Formula  System  Functional  Remark  Result
amorphous InGaZnO4 of low density (4.75 g/cm³)  O atom (bonded to 2 In and 1 Ga; 3.81 Å from the defect) at interstitial H (charge -1; as H on metal; nearest metals In at 1.7 Å, Ga at 2.8 Å, Ga at 3.5 Å and Zn at 3.7 Å)  r2SCAN  such values missed their lab check; a learned potential made the glass; usually not the lowest form at this charge  ¹⁷O QCC (C_Q) 5.87 MHz; EFG asymmetry parameter η 0.40
amorphous In-Ga-O with In:Ga = 1:5  O atom (bonded to 3 Ga at 1.81 to 1.98 Å) (the lower in coupling of 2 such), defect-free, quenched sample 2  r2SCAN  such values missed their lab check; a learned potential made the glass; the sign means little, as η is near 1  ¹⁷O QCC (C_Q) -3.83 MHz; EFG asymmetry parameter η 0.90
amorphous multicomponent oxide with In, Ga and Zn cations in a mole ratio of 2:1:1  O atom (bonded to 3 In; 3.83 Å from the defect) at interstitial H (charge -1; as a hydroxyl; nearest metals In at 2.5 Å, In at 2.7 Å, Zn at 2.7 Å, In at 2.8 Å and Ga at 3.0 Å)  LAK on r²SCAN geometries  such values missed their lab check; a learned potential made the glass; metals trap two of the electrons, and in HSE06 such forms are almost never as stable as charge +1; includes a lasting rearrangement of the glass  ¹⁷O QCC (C_Q) 4.48 MHz
amorphous In-Zn-O with In:Zn = 1:1  O atom (bonded to 1 In and 2 Zn at 1.87 to 2.10 Å), defect-free, quenched sample 4  r²SCAN with semicore states  such values missed their lab check; a learned potential made the glass  ¹⁷O QCC (C_Q) 4.18 MHz
amorphous multicomponent oxide with In, Ga and Zn cations in a mole ratio of 3:1:1  O atom (bonded to 2 In, 1 Ga and 1 Zn; 2.84 Å from the defect) at interstitial H (charge -1; as H on metal; nearest metals In at 1.8 Å, Ga at 1.9 Å, In at 2.8 Å, In at 3.0 Å and In at 3.2 Å)  r2SCAN  such values missed their lab check; a learned potential made the glass; usually not the lowest form at this charge  ¹⁷O QCC (C_Q) -2.35 MHz; EFG asymmetry parameter η 0.49
amorphous In-Ga-Zn oxide (In:Ga:Zn = 2:2:1)  O atom (bonded to 2 In and 1 Ga; 3.84 Å from the defect) at interstitial H (charge -1; as a hydroxyl; nearest metals Ga at 2.4 Å, Zn at 2.4 Å, Ga at 2.6 Å, In at 2.8 Å and Zn at 2.9 Å)  LAK on r²SCAN geometries  such values missed their lab check; a learned potential made the glass; it may ionize in a larger cell; metals trap two of the electrons, and in HSE06 such forms are almost never as stable as charge +1  ¹⁷O QCC (C_Q) 5.04 MHz